First-principles data

Calculations on OSeV (P3m1, trigonal) with r²SCAN+rVV10 yield a density of electronic states at εF of 0.61 per eV per atom.